HSEsol predicts that Bi8Ca21Br18 in Fm-3m, #225 has an energy of formation of -1.7 eV/atom.

HSE06 predicts that MnLi2SiO4 in Pmn21, #31 has a largest atomic moment of 4.09 μB, a magnetisation of 0.00 T and a lead of parallel spins over the best other order of -6 meV per magnetic atom.

r²SCAN predicts that Ga3IrTh5P3 in P3m1, #156 has a shear modulus of 46 GPa and a Young's modulus of 121 GPa.

r2SCAN+rVV10 gives HgAgSe2 in R-3m, #166 a relative energy of the chalcopyrite form of 46 meV per atom.

r²SCAN predicts that Fe2W4Ge in I4/mmm, #139 has a net moment of 0.7 μB/atom.

r²SCAN predicts that In2C in I4/mmm has a net moment of 0.0 μB/atom.

r2SCAN+rVV10 predicts that AgBiRuO4 in P21 has a density of 8.70 g/cm³, an energy above competing phases of 57 meV/atom, a cohesive energy of 4.43 eV/atom and a states at Fermi level of 0.15 per eV per atom.

r²SCAN predicts that Ni3Ba3As4 in C2/m, #12 has a volume of 25 Å³/atom.

r²SCAN gives Al5B12 in P6/mmm, #191 a net moment of 0.0 μB/atom.

r²SCAN predicts that FeHf2As2 in P63/mmc, #194 has a volume of 17 Å³/atom.

r2SCAN+U gives PtNiDyO4 in P-1, #2 a volume of 11 Å³/atom.

r2SCAN+DMFT at 600 K with a fixed double counting gives Pd2NiCo in P-6m2, #187 (double counting: fixed, bands: r2scan, kelvin: 600) a magnetic ions' share of the states at the poorer edge of the gap by DMFT, taken as 0 if there is no gap or a wide band sets it of 0.00 %.

r²SCAN gives LiYTe2 in P2/m a net moment of 0.0 μB/atom.

r²SCAN predicts that Ra4NaB3N6 in Im-3m, #229 has a bulk modulus of 62 GPa.

PBEsol gives Ti4ScLuLi8Te13 in P3m1, #156 a density of 5.60 g/cm³, an energy above competing phases of 66 meV/atom and a states at Fermi level of 0.26 per eV per atom.

AFQMC on cohesion (against r2SCAN) gives CdO in Fm-3m a correction by AFQMC to the cohesive energy of 0.01 eV per atom.

r²SCAN gives NbWMn6 in P4/nmm a density of 8.13 g/cm³, an energy above competing phases of 35 meV/atom, a cohesive energy of 4.21 eV/atom and a states at Fermi level of 0.59 per eV per atom.

r²SCAN predicts that the (10-10) surface of Ni2Cu3 in P-3m1 has a work function of 4.7 eV.

r²SCAN predicts that BiSr3O5 in P4/mmm, #123 (remark: the magnetic order is undecided) has a net moment of 0.0 μB/atom.

r²SCAN gives Mn4NbP5 in P-6m2, #187 a net moment of 0.0 μB/atom.

r2SCAN+rVV10 gives a (010)-oriented GeTe surface in Cmcm, #63 a surface energy of 0.2 J/m2.

r²SCAN gives Zn3O2 in P3m1 a volume of 14 Å³/atom.

r²SCAN gives Be15Si2P10 in Imm2, #44 an energy of formation of -0.3 eV/atom.

r²SCAN gives TiNbNi2 in Pm (no spin) a density of 7.90 g/cm³, a cohesive energy of 5.41 eV/atom and a states at Fermi level of 0.886 per eV per atom.